Computed values

Crystal & System & Method & Remark & Co 2p3/2 binding energy (referenced to the Fermi level, calibrated to one measured line) [eV] \\
\hline
bare Co(0001) slab & surface Co atom (bonded to 9 Co, and to Cl of the adsorbate; 0.1 Å above the adsorbate-free surface's top heavy atom; one of 3 alike) beside reacted AlMe2Cl (split into CH3Al (on Co), CH3 (on Co) and Cl (on Co)), 1.19 nm⁻² coverage & PBEsol ΔSCF on r²SCAN+rVV10 geometries & its lab check passed, but had no case like this; its calibration, in a metal, may not carry over; other products may be lower; about the mean of a spin-split line & 778.15 \\